Calculated properties

Task: estimate the r²SCAN result for Na2Fe(SO4)2 (C2).
Answer: total magnetic moment per atom 0.00 μB per atom

Q: What does r²SCAN+U give for Cr2SbO6 (P21)?
A: The total magnetic moment per atom is 0.56 μB per atom.

Q: What does r²SCAN give for LaGdAu (Amm2)?
A: The total magnetic moment per atom is 0.00 μB per atom.

Q: What does GGA-PBE give for V5Si3B (P63/mcm)?
A: The total magnetic moment per atom is 0.00 μB per atom.

Q: What does r²SCAN+rVV10 give for Tl4(SeO3)(SeO4) (Cm)?
A: The total magnetic moment per atom is 0.00 μB per atom.

Task: estimate the r²SCAN+rVV10 result for CsAgPoTe (P4/nmm).
Answer: total magnetic moment per atom 0.00 μB per atom

Q: What does r²SCAN give for Ta2CoC2 (Immm)?
A: The total magnetic moment per atom is 0.05 μB per atom.

Task: estimate the r²SCAN result for LuU2O6 (P-1).
Answer: total magnetic moment per atom 0.33 μB per atom

Q: What does r²SCAN give for CuFe2Cr3S8 (R-3m)?
A: The total magnetic moment per atom is 0.00 μB per atom.

Task: estimate the r²SCAN result for CuZrF6 (I4/mmm).
Answer: total magnetic moment per atom 0.00 μB per atom

Task: estimate the r²SCAN+U result for Fe4F13 (P-4m2).
Answer: total magnetic moment per atom 0.00 μB per atom

Q: What does r²SCAN give for LiTcO4 (P21/c)?
A: The total magnetic moment per atom is 0.00 μB per atom.

Task: estimate the r²SCAN result for ScRuB2 (Pnma).
Answer: total magnetic moment per atom 0.00 μB per atom

Q: What does r²SCAN give for Sr2PbTeO6 (C2/m)?
A: The total magnetic moment per atom is 0.00 μB per atom.

Task: estimate the r²SCAN result for Li2RuOsO6 (R3).
Answer: total magnetic moment per atom 0.00 μB per atom

Q: What does r²SCAN+rVV10 give for TlMn2CrO6 (Cm) (remark: the magnetic order is undecided)?
A: The total magnetic moment per atom is 0.30 μB per atom.

Q: What does r²SCAN+rVV10 give for RbPbI3 (Cmcm)?
A: The total magnetic moment per atom is 0.00 μB per atom.

Q: What does HSE give for BiBO3 (R3c)?
A: The total magnetic moment per atom is 0.00 μB per atom.

Task: estimate the r²SCAN result for RePtAl3 (P3m1).
Answer: total magnetic moment per atom 0.00 μB per atom

Q: What does r²SCAN give for Na4AgF3 (P63/mmc)?
A: The total magnetic moment per atom is 0.00 μB per atom.

Q: What does r²SCAN+U give for RbFeF4 (I41/a)?
A: The total magnetic moment per atom is 0.00 μB per atom.

Q: What does GGA-PBE give for Li5OI3 (P4/m)?
A: The total magnetic moment per atom is 0.00 μB per atom.

Q: What does r²SCAN+U+rVV10 give for Tl3VI6 (R3) (remark: the magnetic order is undecided)?
A: The total magnetic moment per atom is 0.20 μB per atom.

Task: estimate the r²SCAN result for KCu2Mg2V3O12 (C2/c).
Answer: total magnetic moment per atom 0.00 μB per atom

Task: estimate the r²SCAN result for AgSrF4 (I4/mcm).
Answer: total magnetic moment per atom 0.00 μB per atom

Q: What does r²SCAN give for rutile PdO2 (remark: the magnetic order is undecided)?
A: The total magnetic moment per atom is 0.05 μB per atom.

Task: estimate the HSE result for Sr3Fe2TeO9 (P-3c1).
Answer: total magnetic moment per atom 0.00 μB per atom

Q: What does r²SCAN give for ZrMnSn (P4/nmm)?
A: The total magnetic moment per atom is 1.18 μB per atom.

Task: estimate the r²SCAN result for MnCo2B3 (Pnma).
Answer: total magnetic moment per atom 0.42 μB per atom

Task: estimate the r²SCAN result for LuWO4 (P-1).
Answer: total magnetic moment per atom 0.00 μB per atom

Task: estimate the r²SCAN result for CsAuS2 (P4/mbm).
Answer: total magnetic moment per atom 0.00 μB per atom

Q: What does r²SCAN give for Li2Si2O5 (Ccc2)?
A: The total magnetic moment per atom is 0.00 μB per atom.